Calculations on NbMoS₄ (space group P-6m2, hexagonal) with r2SCAN+D3(BJ)-ATM yield a theoretical band gap of 0.0 eV.
With HSE06@PBE, we obtain for ordered Ga₀.₅Al₀.₅N (space group P3m1, trigonal) (P3m1-ordered, unlike-pair fraction 50%) a theoretical band gap of 4.0 eV.
Calculations on Fe₅Co₃Ni₂ (space group Cmmm, orthorhombic) with revPBE yield a theoretical band gap of 0.0 eV.
With DFT-HSE06, we obtain for ordered PbS₀.₂Se₀.₄Te₀.₄ (space group R3m, rhombohedral) a theoretical band gap of 0.8 eV.
With LAK, we obtain for InAl₅N₆ (space group R32, rhombohedral) a theoretical band gap of 3.1 eV.
With rSCAN, we obtain for RuNiCo₂ (space group P4/mmm, tetragonal) (P = 6 GPa) a theoretical band gap of 0.0 eV.
With HSE06@PBE, we obtain for ordered In₀.₅Al₀.₅P₀.₅As₀.₅ (space group Pmm2, orthorhombic) a theoretical band gap of 1.6 eV.
Calculations on a nanosheet of SnS₂ (+1.5% in-plane biaxial strain) with HSE06@PBE yield a theoretical band gap of 2.5 eV.
Calculations on Cd₃In₂GeO₈ (space group Cm, monoclinic) ((001)-plane biaxial strain: +1.5%) with PW91 yield a theoretical band gap of 0.2 eV.
Calculations on Sr₂ZrRuO₆ (space group I4/m, tetragonal) (in the unit cell of Sr₂HfZrO₆) with DFT-r2SCAN yield a theoretical band gap of 0.0 eV.
Calculations on a nanosheet of ordered PbS₀.₅Se₀.₅ with HSEsol yield a theoretical band gap of 1.8 eV.
With DFT-HSE06, we obtain for ordered Sb₂Te₀.₇₅Se₂.₂₅ (space group Pm, monoclinic) (under uniaxial strain of +1% in the [010] direction) a theoretical band gap of 0.8 eV.